Calculated properties

Within PET-MAD-S 1.6+D3(BJ) (machine-learned potential), I6Na2Pd (space group R-3) (remark: without LO-TO splitting) is found to have a highest zone-center phonon of 204 cm⁻¹.
Within PET-OMat-S (machine-learned potential), AsCsSb2Zn4 (space group P4/mmm) (remark: without LO-TO splitting) is found to have a highest zone-center phonon of 177 cm⁻¹.
Within DFT-PBEsol, CaLaSe2 (space group P4/mmm) (remark: without LO-TO splitting) is found to have a highest zone-center phonon of 195 cm⁻¹.
NaC9H7O7 (space group P-1) (-1.5% uniaxial strain along [001], other dimensions held) was studied in DFT (r2SCAN) (remark: without LO-TO splitting), where its highest zone-center phonon equals 3602 cm⁻¹.
CrMn2S6Sn (space group R3) was studied in SevenNet-0 (machine-learned potential) (remark: without LO-TO splitting), where its highest zone-center phonon equals 291 cm⁻¹.
Ag2AlTi (space group P4/mmm) (keeping the TiCu2Al lattice) was studied in EAM (force field) (remark: doubtful: it relaxed to a cell whose proportions differ from the given one's by over 8%; without LO-TO splitting), where its highest zone-center phonon equals 336 cm⁻¹.
Within MACE-MPA-0 (machine-learned potential), Cd2Hg2Te5Zn (space group I-4m2) (remark: without LO-TO splitting) is found to have a highest zone-center phonon of 158 cm⁻¹.
AuNi2Sn (space group Amm2) was studied in SevenNet-0 (machine-learned potential) (remark: doubtful: it relaxed to a cell whose proportions differ from the given one's by over 8%; without LO-TO splitting), where its highest zone-center phonon equals 231 cm⁻¹.
CuFe2Si (space group Fm-3m) was studied in DFT (r2SCAN) (remark: doubtful; without LO-TO splitting), where its highest zone-center phonon equals 309 cm⁻¹.
As2CuHgLu (space group P3m1) was studied in DFT-PBEsol (remark: without LO-TO splitting), where its highest zone-center phonon equals 214 cm⁻¹.
BiPTi2 (space group P6_3/mmc) was studied in PET-MAD-S 1.6 (machine-learned potential) (remark: without LO-TO splitting), where its highest zone-center phonon equals 403 cm⁻¹.
Ba3Nb2O9Ti (space group P-3m1) was studied in DFT-PBEsol (remark: without LO-TO splitting), where its highest zone-center phonon equals 664 cm⁻¹.
CrNb3 (space group Immm) was studied in DFT-PBEsol (remark: without LO-TO splitting), where its highest zone-center phonon equals 256 cm⁻¹.
Within PET-OMat-S (machine-learned potential), BaHgIn (space group C2/m) (remark: without LO-TO splitting) is found to have a highest zone-center phonon of 115 cm⁻¹.
Within PET-OMAD-S (machine-learned potential), beta-brass (CuZn) (space group Pm-3m) (-1.5% biaxial strain parallel to (111)) (remark: without LO-TO splitting) is found to have a highest zone-center phonon of 224 cm⁻¹.
Within SevenNet-l3i5 (machine-learned potential), Nb2PtZr3 (space group Cmmm) (remark: without LO-TO splitting) is found to have a highest zone-center phonon of 173 cm⁻¹.
Ag3Au3In5Pt (space group P3m1) was studied in PET-OMat-S (machine-learned potential) (remark: without LO-TO splitting), where its highest zone-center phonon equals 193 cm⁻¹.
Ta6InBi (space group Pm-3) was studied in DFT-PBEsol (remark: without LO-TO splitting), where its highest zone-center phonon equals 183 cm⁻¹.
Within PET-MAD-S 1.6 (machine-learned potential), CsKTl2Pb2 (space group P4mm) (remark: without LO-TO splitting) is found to have a highest zone-center phonon of 99 cm⁻¹.
Within DFT-PBEsol, Zn3FeS4 (space group I-42m) (remark: without LO-TO splitting) is found to have a highest zone-center phonon of 340 cm⁻¹.
Within CHGNet 0.3.0 (machine-learned potential), Ag2NiPbO4 (space group P2/m) (remark: not the ground state; without LO-TO splitting) is found to have a highest zone-center phonon of 468 cm⁻¹.
As4BiLa5 (space group I4/mmm) was studied in DFT-PBEsol (remark: without LO-TO splitting), where its highest zone-center phonon equals 177 cm⁻¹.
Ag2Al3Mo2Ni (space group P4mm) was studied in PET-OMat-S (machine-learned potential) (remark: without LO-TO splitting), where its highest zone-center phonon equals 364 cm⁻¹.
GeSc6Se2Te3 (space group C2/m) was studied in DFT-PBEsol (remark: without LO-TO splitting), where its highest zone-center phonon equals 263 cm⁻¹.
Within PET-OMat-S (machine-learned potential), Co4GaNi3 (space group P4/mmm) (remark: without LO-TO splitting) is found to have a highest zone-center phonon of 265 cm⁻¹.
Within MACE-MPA-0 (machine-learned potential), BPbZr2 (space group R-3m) (remark: without LO-TO splitting) is found to have a highest zone-center phonon of 427 cm⁻¹.
Within PET-MAD-S 1.6 (machine-learned potential), CaGa2Po4 (space group I422) (remark: without LO-TO splitting) is found to have a highest zone-center phonon of 203 cm⁻¹.
Within rVV10, C5H10N2Te2 (space group C2/c) (remark: without LO-TO splitting) is found to have a highest zone-center phonon of 3073 cm⁻¹.
Within PET-MAD-S 1.6+D3(BJ) (machine-learned potential), BaGe7P10 (space group P1) (remark: without LO-TO splitting) is found to have a highest zone-center phonon of 394 cm⁻¹.
Within PET-OMat-S (machine-learned potential), BrI3Rb2Sn (space group I4mm) (remark: without LO-TO splitting) is found to have a highest zone-center phonon of 119 cm⁻¹.
Al4NPAs2 (space group P-4m2) was studied in DFT-PBEsol (remark: without LO-TO splitting), where its highest zone-center phonon equals 501 cm⁻¹.
Within PET-OMat-S (machine-learned potential), NiPdPt10 (space group P2/m) (remark: without LO-TO splitting) is found to have a highest zone-center phonon of 195 cm⁻¹.